Simulation summary

* Zr6SiSb2 in P-62m: HSE06 lowest optical phonon frequency at Γ (imaginary shown as negative) 103.8 cm-1
* VRuNiPt intermetallic in Pmmm: MACE-MPA-0 (machine-learned potential) Hill-averaged shear modulus G_H 133.2 GPa, E_Hill 338.5 GPa, Poisson's ratio from the Hill-averaged bulk and shear moduli 0.270, longitudinal sound velocity v_l (polycrystalline) 5.786 km/s, polycrystalline transverse sound velocity 3.246 km/s, Θ_D (elastic) 453.7 K
* ordered Zr0.8Ti0.2N in C2/m: SevenNet-0 (machine-learned potential) K_0 166 GPa
* triclinic BiNbO4, (010) plane strained biaxially by -0.5%: PET-OMat-S (machine-learned potential) strain energy 0.381 meV atom⁻¹, mean biaxial stress (tension positive) -0.832 GPa